Calculated properties

Mg8B5N10I (space group Imma) was studied in r²SCAN, where its first-neighbor distance r(B–N) equals 1.33 Å, its first-neighbor distance r(Mg–N) equals 2.04 Å and its first-neighbor distance r(Mg–I) equals 2.88 Å.